Computed values

When ilmenite-type LiAsO3 (R-3) is calculated with r²SCAN, the lattice thermal conductivity along a at 300 K by the Boltzmann equation in r2SCAN is 28.57 W/(m K), the lattice thermal conductivity along b at 300 K by the Boltzmann equation in r2SCAN is 28.57 W/(m K), the lattice thermal conductivity along c at 300 K by the Boltzmann equation in r2SCAN is 7.26 W/(m K), the free path beyond which half of the heat is carried at 300 K by the Boltzmann equation in r2SCAN is 56.3 nm, the mean lattice thermal conductivity with one isotope of each element at 300 K by the Boltzmann equation in r2SCAN is 21.58 W/(m K) and the share of the heat-carrying phonons' scattering that is by four-phonon collisions at 300 K by the Boltzmann equation in r2SCAN is 6.3 %.